Simulation summary

Within BEEF-vdW, Hf2Pd3Ag (P4mm) is found to have a ΔH_f of -0.62 eV/atom.
Within HSE06+D3(BJ), ordered Ga2S0.5Se1.5Te (R3m, No. 160) is found to have a ΔH_f of -0.46 eV/atom.
Sc3Cu4Si2 (P-62m) was studied in PET-MAD-S 1.6 (machine-learned potential) (remark: without LO-TO splitting), where its highest-frequency Γ mode without LO–TO splitting equals 349 1/cm.
Within r2SCAN50, K3Zn2F7 (I4/mmm) (+2.4% biaxial strain in the (100) plane) is found to have a calculated band gap of 10.65 eV.
Within HSE06@PBE, ordered In0.5Al0.5N (P-4m2, No. 115) (3 GPa) is found to have a calculated band gap of 2.35 eV. As measured, In0.5Al0.5N (alloy, wurtzite, P63mc) has an optical gap of 2.56 eV (film, sputtered on sapphire, degenerate n-type 10^20-10^21 cm-3, Burstein-Moss shifted).
Within r²SCAN, MoNi3 (Pmmm, No. 47) (lattice parameters set to MoPt3 values) is found to have a density of states within about 0.2 eV of the Fermi energy of 1.408 states/eV per atom, a mean magnitude of the group velocity on the Fermi surface of 2.450 10⁵ m/s, an orientationally averaged unscreened plasma frequency of 4.490 eV and a directionally averaged resistivity–mean free path product of 8.113 10⁻¹⁶ Ω m².
ordered TiNiCuIn0.5Al0.5 (P-4m2, No. 115) was studied in r2SCAN+rVV10, where its calculated band gap equals 0.00 eV.
Within r2SCAN+rVV10, Y3PtZn3Si2 (P-62m, No. 189) is found to have a density of states within about 0.2 eV of the Fermi energy of 0.389 states/eV per atom.